| crystal | space group | functional | Fröhlich coupling α of the more strongly coupled carrier, with r2SCAN's phonons |
|---|---|---|---|
| monoclinic Ca2Si5N8 | Cc, #9 | r2SCAN's bands and phonons, by Fröhlich's formula | 4.3 |
| luzonite Ga3AlAs4 | P-43m | r2SCAN's bands and phonons, by Fröhlich's formula | 0.2 |